CCSD(T)//ωB97X-D3(BJ) predicts that the dissociative attachment process e + WO2Cl2 → Cl + WO2Cl⁻ in the gas phase (remark: not checked against measurements; some of this molecule's thresholds have a large triples correction) has a thermodynamic threshold energy at 0 K of 1.95 eV.

r2SCAN-D4//ωB97X-D3(BJ) gives the dissociative attachment process e + CH3CHF → F + CH3CH⁻ in the gas phase (parent molecule: 1-fluoroethyl radical) (remark: not checked against measurements) a thermodynamic threshold energy at 0 K of 4.92 eV.

r2SCAN-D4//ωB97X-D3(BJ) predicts that the gas-phase ion-pair formation e⁻ + SiH2(NiPr2) → SiH(NiPr2)⁺ + H⁻ + e⁻ (remark: not checked against measurements) has a thermodynamic threshold energy at 0 K of 9.08 eV.

ωB97M-V//ωB97X-D3(BJ) gives the gas-phase dissociative electron attachment e⁻ + MoCpCl(CO)2 → MoCp(CO)2⁻ + Cl (remark: not checked against measurements; a ground state's spin is unsure) a thermodynamic threshold energy at 0 K of 2.51 eV.